First-principles data

A Ca atom occupying a Ga lattice site in zinc blende gallium arsenide (#216) was studied in r2SCAN meta-GGA, where its QTAIM charge of the Ca atom with the defect in the +1 charge state equals 1.42 e, its QTAIM charge of the Ca atom with the defect in the 0 charge state equals 1.39 e and its QTAIM charge of the Ca atom with the defect in the -1 charge state equals 1.37 e.

Within r²SCAN+rVV10, a top Ca atom (originally bonded to 7 F) carrying 1 hfac (the surface has 1 F fewer) on CaF2(111) slab (surface area of 1.52 nm² per cell) is found to have a net Bader charge on the Ca atom of 1.69 e, a total Bader charge of the ligands of -0.89 e, an outward displacement Δz of the calcium atom of -0.01 Å, a shortest Ca–surface bond length of 2.29 Å and a remaining back-bond count of the Ca atom to the surface of 6.